1. near-interfacial C_i defect in the SiO$_2$-on-4H-SiC(1$\bar{1}$00) structure, 1.1 Å into the amorphous SiO2 from interface 1, bonded to 1 C + 1 O at charge +2, bonded to 1 O at charge -2: HSE06 (remark: one site in one model; its rebonding leaves an atom further out short of a bond) net spin moment (charge state 0) 0.00 μB, length of the C atom's shortest bond, to O (charge state 0) 1.133 Å, intrinsic atomic orbital (IAO) charge of the C atom (charge state 0) 0.55 e
2. interstitial H near the interface of nitrided SiO2 on Si(110), 9.4 Å into the Si from interface 1, bonded to 2 Si at charge +1, bonded to 1 Si at charge -1: HSE06 (remark: one site in one model; its depth differs with its charge) net spin moment (charge state -1) 0.00 μB, length of the H atom's shortest bond, to Si (charge state -1) 1.702 Å, intrinsic atomic orbital (IAO) charge of the H atom (charge state -1) -0.24 e
3. V_O–2H complex near the interface of m-HfO$_2$(001) on a-SiO$_2$, 2.5 Å into the monoclinic HfO2 from interface 1: HSE06 (remark: one site in one model) net spin moment (charge state +2) 0.00 μB